First-principles data

| Formula | Case | Functional | Remark | Energy relative to AbC AcA stacking [meV per unit cell] | Interlayer spacing between the facing atomic planes [Å] | Electrostatic potential step (vacuum above minus below) [mV] |
|---|---|---|---|---|---|---|
| antiparallel bilayer of H-WTe2 on SnS2 with its upper layer shifted 5/12 of the cell's long diagonal from AbC CbC stacking | sites lettered from the bottom, anions in capitals, strained to a common lattice, AbC AcA is at 1/3 | r2SCAN+rVV10 | not checked against measurements; rough, as the gap is nearly or fully closed | 13.27 | 3.340 | 163.6 |
| antiparallel bilayer of H-WTe2 on ZrS2 midway between AbC AcA and AbC BaB stacking | stacking listed bottom to top, anions in uppercase, layers strained to a common in-plane lattice constant | LDA | not checked against measurements; rough, as the gap is nearly or fully closed | 42.52 | 3.150 | 606.4 |